Computed values

C8H20ClCrNO3 in C2, #5; r²SCAN+rVV10 shifted to the HSE06 gap; n_∞: 1.70; electronic dielectric constant: 2.90; real refractive index (589 nm): 1.73; static electronic birefringence: 0.052; refractive-index anisotropy at 589 nm: 0.057; Abbe number V_d: 32
Au2RbCs in Amm2, #38; r²SCAN shifted to the HSE06 gap; n_∞: 3.08; electronic dielectric constant: 9.49; real refractive index (589 nm): 2.79; static electronic birefringence: 1.062; refractive-index anisotropy at 589 nm: 0.750; direct-transition absorption onset at α = 1 × 10⁴ cm⁻¹: 0.38 eV
HfIn2TeO8 in Cmmm, #65; r²SCAN shifted to the HSE06 gap; n_∞: 1.97; electronic dielectric constant: 3.87; real refractive index (589 nm): 2.01; static electronic birefringence: 0.121; refractive-index anisotropy at 589 nm: 0.122; Abbe number V_d: 29
NpY3Na3Te8 in R-3m, #166; r²SCAN+rVV10 shifted to the HSE06 gap; n_∞: 2.68; electronic dielectric constant: 7.17; real refractive index (589 nm): 2.94; static electronic birefringence: 0.249; refractive-index anisotropy at 589 nm: 0.300; direct-transition absorption onset at α = 1 × 10⁴ cm⁻¹: 1.79 eV
Cu2BaF8 in C2, #5; r²SCAN shifted to the HSE06 gap; n_∞: 1.73; electronic dielectric constant: 2.98; real refractive index (589 nm): 1.81; static electronic birefringence: 0.120; refractive-index anisotropy at 589 nm: 0.164; Abbe number V_d: 9.4
Mo3UCs2O12 in P2/c, #13; r²SCAN+U shifted to the HSE06 gap; n_∞: 2.45; electronic dielectric constant: 6.01; real refractive index (589 nm): 2.38; static electronic birefringence: 0.126; refractive-index anisotropy at 589 nm: 0.564; direct-transition absorption onset at α = 1 × 10⁴ cm⁻¹: 1.66 eV
YbCrF6 in R-3; r²SCAN+U shifted to the HSE06 gap; n_∞: 1.47; electronic dielectric constant: 2.15; real refractive index (589 nm): 1.48; static electronic birefringence: 0.028; refractive-index anisotropy at 589 nm: 0.035; Abbe number V_d: 57
AuPd2AgF8 in P-1, #2; r²SCAN+rVV10 shifted to the HSE06 gap; n_∞: 2.72; electronic dielectric constant: 7.38; real refractive index (589 nm): 1.58; static electronic birefringence: 1.190; refractive-index anisotropy at 589 nm: 0.373; direct-transition absorption onset at α = 1 × 10⁴ cm⁻¹: 1.19 eV
C16H12Cl3NO3 in P-1, #2; r²SCAN+rVV10 shifted to the HSE06 gap; n_∞: 1.76; electronic dielectric constant: 3.09; real refractive index (589 nm): 1.81; static electronic birefringence: 0.250; refractive-index anisotropy at 589 nm: 0.301; Abbe number V_d: 19
C9H20Cl2O4Ti in P-1, #2; r²SCAN+rVV10 shifted to the HSE06 gap; n_∞: 1.66; electronic dielectric constant: 2.77; real refractive index (589 nm): 1.69; static electronic birefringence: 0.074; refractive-index anisotropy at 589 nm: 0.082; Abbe number V_d: 32
WAcO4 in C2/c, #15; r²SCAN+U shifted to the HSE06 gap; n_∞: 2.18; electronic dielectric constant: 4.75; real refractive index (589 nm): 2.22; static electronic birefringence: 0.131; refractive-index anisotropy at 589 nm: 0.069; direct-transition absorption onset at α = 1 × 10⁴ cm⁻¹: 1.63 eV
RuKCs2O4 in I-4, #82; r²SCAN shifted to the HSE06 gap; n_∞: 1.87; electronic dielectric constant: 3.51; real refractive index (589 nm): 1.99; static electronic birefringence: 0.117; refractive-index anisotropy at 589 nm: 0.173; direct-transition absorption onset at α = 1 × 10⁴ cm⁻¹: 2.44 eV
IrLiNa2Cl6 in R3, #146; r²SCAN shifted to the HSE06 gap; n_∞: 1.75; electronic dielectric constant: 3.08; real refractive index (589 nm): 1.79; static electronic birefringence: 0.016; refractive-index anisotropy at 589 nm: 0.019; Abbe number V_d: 30
Na2DyHoS4 in P2/m; r²SCAN shifted to the HSE06 gap; n_∞: 2.22; electronic dielectric constant: 4.92; real refractive index (589 nm): 2.32; static electronic birefringence: 0.115; refractive-index anisotropy at 589 nm: 0.142; Abbe number V_d: 16
TlFeTiS3 in P-1; r²SCAN shifted to the HSE06 gap; n_∞: 3.32; electronic dielectric constant: 11.0; real refractive index (589 nm): 3.26; static electronic birefringence: 0.856; refractive-index anisotropy at 589 nm: 0.386; direct-transition absorption onset at α = 1 × 10⁴ cm⁻¹: 1.13 eV
PaSr2Na3S6 in C2/m, #12; r²SCAN+rVV10 shifted to the HSE06 gap; n_∞: 2.13; electronic dielectric constant: 4.52; real refractive index (589 nm): 2.22; static electronic birefringence: 0.053; refractive-index anisotropy at 589 nm: 0.059; Abbe number V_d: 15
Cd2Rb3Cl2F5 in I4/mmm, #139; r²SCAN shifted to the HSE06 gap; n_∞: 1.57; electronic dielectric constant: 2.47; real refractive index (589 nm): 1.59; static electronic birefringence: 0.035; refractive-index anisotropy at 589 nm: 0.038; Abbe number V_d: 57
Ca2Zr3O8 in C2/m; r²SCAN shifted to the HSE06 gap; n_∞: 1.91; electronic dielectric constant: 3.64; real refractive index (589 nm): 1.94; static electronic birefringence: 0.096; refractive-index anisotropy at 589 nm: 0.102; Abbe number V_d: 40
SrHgBe2F8 in C2/m; r²SCAN shifted to the HSE06 gap; n_∞: 1.46; electronic dielectric constant: 2.14; real refractive index (589 nm): 1.47; static electronic birefringence: 0.030; refractive-index anisotropy at 589 nm: 0.032; Abbe number V_d: 74
AlAg2BSe4 in I-4, #82; r²SCAN shifted to the HSE06 gap; n_∞: 2.58; electronic dielectric constant: 6.68; real refractive index (589 nm): 2.78; static electronic birefringence: 0.073; refractive-index anisotropy at 589 nm: 0.069; direct-transition absorption onset at α = 1 × 10⁴ cm⁻¹: 2.62 eV
CsCrSe2O8 in P-3, #147; r²SCAN shifted to the HSE06 gap; n_∞: 1.71; electronic dielectric constant: 2.91; real refractive index (589 nm): 1.73; static electronic birefringence: 0.014; refractive-index anisotropy at 589 nm: 0.016; Abbe number V_d: 46
Ca2BO3Cl in P21/c, #14; r²SCAN shifted to the HSE06 gap; n_∞: 1.69; electronic dielectric constant: 2.87; real refractive index (589 nm): 1.71; static electronic birefringence: 0.042; refractive-index anisotropy at 589 nm: 0.044; Abbe number V_d: 57
Na2SiSe4 in C2/m, #12; r²SCAN+rVV10 shifted to the HSE06 gap; n_∞: 2.37; electronic dielectric constant: 5.61; real refractive index (589 nm): 2.72; static electronic birefringence: 0.554; refractive-index anisotropy at 589 nm: 0.950; direct-transition absorption onset at α = 1 × 10⁴ cm⁻¹: 2.18 eV
RuAgNaF6 in P-31c, #163; r²SCAN shifted to the HSE06 gap; n_∞: 1.70; electronic dielectric constant: 2.90; real refractive index (589 nm): 1.88; static electronic birefringence: 0.051; refractive-index anisotropy at 589 nm: 0.132; direct-transition absorption onset at α = 1 × 10⁴ cm⁻¹: 2.18 eV